According to HSE06 hybrid DFT, Ni on Ga's site in zinc-blende GaP [F-43m] (net spin 2 μB at charge -1 and 1 μB at charge -2) has a (-/2-) thermodynamic transition level above the valence band edge of 1.63 eV and a (-/2-) thermodynamic transition level below the conduction band edge of 0.62 eV. Experiment gives GaP (F-43m) a defect level above the valence band of 1.55 eV (for Ni, double acceptor (2-/-), substitutional on cation site) and a defect level below the conduction band of 0.82 eV (for Ni, second acceptor, substitutional, DLTS and transient capacitance).
According to PBEsol + Landauer transport, Si at the [11̄0] Σ19 (331) symmetric tilt GB in fcc Al (substituted for Al, areal solute concentration 1.15 atoms/nm²) (remark: the same calculation in r2SCAN missed its lab check on pure metals' clean boundaries; may not be converged) has a solute-induced increase in specific grain boundary resistance of -0.002 fΩ m², a specific resistance (resistance × area) of 0.336 fΩ m², a mean electron reflectivity of 32.9 % and a ballistic Landauer conductance per unit area of 0.9769 ×10¹⁵ S/m².
According to r2SCAN meta-GGA, iridium incorporated on the aluminum sublattice (IrAl) in cubic Al₃InP₄ [P4̄3m, cubic] (alloy with ordered site occupancies) (remark: the spin is unsure) has a number of unpaired spins in charge state +2 of 0.0, a number of unpaired spins in charge state +1 of 1 and a local magnetic moment on the Ir atom in charge state +1, within its PAW sphere of 0.39 μB.
At the r²SCAN+rVV10 level, polar orthorhombic (Pca21) ZrO2 with Y on 3.12% of the cation sites and Cl on 1.56% of the anion sites (stress-free, one quasi-random Zr31YO63Cl cell, uniform polarization reversal with the polar and spacer layers swapping roles) (remark: this method missed its lab check; another path to the same state is lower; real films switch at far lower fields) shows an intrinsic coercive field from the maximum slope of the switching path, forward of 13.8 MV/cm and a theoretical intrinsic coercivity from the steepest slope of the polarization-reversal path, backward of 11.1 MV/cm.
According to r2SCAN meta-GGA, the (100) surface of ZnTe [F-43m] (18.3 Å slab, with a stepped cut in a cell of 6.12 × 6.12 Å, for the Te atom 0.10 Å below the outermost atom) (remark: the clean faces are a reconstruction, which may need heat to form; may depend on the slab's thickness) has a QTAIM atomic charge of -0.51 e and a minimum Te-Zn distance of 2.438 Å.
At the r2SCAN meta-GGA level, the silicon–oxygen complex (Si_C–Oᵢ) in 4H-SiC [P6₃mc, hexagonal] (C_h site, net magnetic moment 1 μB when the charge is -1 and 0 μB when it is -2) (remark: one charge is never the lowest (negative U); this method missed its lab check) shows a (-/2-) thermodynamic transition level above the valence band edge of 2.00 eV and a (-/2-) thermodynamic transition level below the conduction band edge of 0.61 eV.
At the DFT (PBEsol) level, the band of the bend of OH bonded to Si (the higher in wavenumber of 2 such; one mode per cell) at the reacting site after the step Zn-O-H* + Hf(NMe2)4 → Zn-O-Hf(NMe2)3* + HNMe2 (earlier: ZnMe2 binds at O-H and loses Me as CH4, then H2O replaces the grafted group's Me with OH, releasing CH4) on α-cristobalite SiO2(101) with 4.9 single silanols per nm² (1.6 nm² cell) (remark: not checked against measurements; the product may have lower forms) shows an IR band intensity per simulation cell (electric field along the surface normal) of 26 km/mol.
According to r²SCAN+rVV10, the etch step (*Ge)2(*GeH)Ge• + HCl(g) → (*Ge)2(*GeH)GeCl + H(g) (the dangling bond taking Cl from HCl) on Ge(100)-(2×1), with one H on each dimer atom (1.28 nm² cell) has a length of the newly formed Ge–Cl bond in the product of 2.19 Å.
According to HSE06 on r²SCAN+rVV10 geometries, wurtzite AlN with 8.33% Be and 8.33% Hf on the cation sublattice (unstressed, one Al₄₀Be₄Hf₄N₄₈ SQS, +P to −P along the lowest unconstrained path located, 48 f.u. switched) (remark: not checked against measurements) has a polarization reversal barrier of 69.4 meV per formula unit.
According to r²SCAN on r²SCAN+rVV10 geometries, an N atom (bonded to 2 C and Hf, and to Mo of the surface; one of 3 alike) of intact adsorbed Hf(NEtMe)4 on Mo(110) (clean surface) (coverage 0.65 × 10¹⁴ cm⁻²) has a ground-state q_Bader(N) of -1.27 e, a Bader charge of N with the core hole (hole charge included) of -1.20 e, an adsorbate Bader electron gain in the core-hole state (overstates charge transfer) of 0.60 and a spread of initial-state N 1s binding-energy shifts over like sites (maximum minus minimum) of 0.18 eV.
According to r2SCAN meta-GGA, an O atom (neighbours In at 2.13 Å (which has 4 O), In at 2.21 Å (5 O), In at 2.38 Å (6 O), In at 2.40 Å (5 O); 2.5 Å from the defect) at an O vacancy (charge +2; the missing O was bonded to 4 In; nearest metals In at 2.3 Å, In at 2.5 Å, In at 2.5 Å, In at 3.1 Å and In at 3.6 Å) in amorphous phase of In-Ga-Zn-O with 10:1:1 cation stoichiometry (remark: such values missed their lab check; a learned potential made the glass; the sign means little, as η is near 1) has a ¹⁷O quadrupole coupling constant (C_Q) of -1.45 MHz and a quadrupole asymmetry parameter η of 0.91.
At the HISS level, a Ge vacancy near the interface of GeO2 on Ge(001) (3.5 Å into the Ge from interface 1, at a site bonded to 4 Ge) (remark: one site in one model; a nearby site is lower; a lower state of another sort isn't counted; not converged with the cell's size; the same calculation in HSE06 missed its lab check) shows a spacing of the (q/q−1) and (q+1/q) charge transition levels, U_eff = ε(q/q−1) − ε(q+1/q), at q = 0 of 0.07 eV, a spacing of the (q/q−1) and (q+1/q) charge transition levels, U_eff = ε(q/q−1) − ε(q+1/q), at q = -1 of 0.57 eV and a spacing of the (q/q−1) and (q+1/q) charge transition levels, U_eff = ε(q/q−1) − ε(q+1/q), at q = -2 of 0.42 eV.
At the HSE06 (relaxed in HSE06) + transition-state theory with r²SCAN prefactors level, an O vacancy in amorphous In-Ga oxide (In:Ga = 2:1) (180-atom sample no. 4) (remark: a learned potential made the glass; not checked against measurements) shows a log10 D0 (cm²/s), q = +2, 100–400 °C of -1.1.
At the HSE06 on r²SCAN geometries level, an O atom (bonded to 3 Ga; 1.81 Å from the defect) at interstitial H (charge -1; as a hydroxyl; nearest metals Ga at 2.4 Å, Ga at 2.5 Å, Ga at 2.5 Å, Ga at 2.7 Å and Ga at 2.8 Å) in amorphous indium-gallium oxide (1:5 In:Ga) (remark: such values missed their lab check; a learned potential made the glass; metals trap two of the electrons, and in HSE06 such forms are almost never as stable as charge +1) shows a ¹⁷O quadrupole coupling constant (C_Q) of -2.79 MHz.
At the PBE0-D3(BJ) on r²SCAN+rVV10 geometries level, the reaction W-O + HBr → W-Br + H-O of one molecule with one W-O bond in amorphous WO3 (at one 1.69 Å bond picked as typical, with the attacked W bonded to 5 O, and the leaving O to 1 W) (remark: the same calculation in r2SCAN+rVV10 missed its lab check on reaction energies; a learned potential made the glass; its cells are open ones, with large voids; the search is unsure in glasses with a metal; the attacked bond doesn't fully break) shows an overall reaction energy from the free gas molecule and guest-free glass to the product (negative if downhill) of -0.04 eV.
According to RPBE on r²SCAN geometries, Sb substituting for Pd in amorphous Pd₈₀Si₂₀ (averaged over the different sites) (remark: the same calculation in r2SCAN missed its lab check; a learned potential made the glass; some hops differ from the host atom's; sites were chosen for an easy hop of the host's atom) has an activation energy of the vacancy hop relative to that of Pd itself (difference in barriers minus vacancy binding) of -0.30 eV.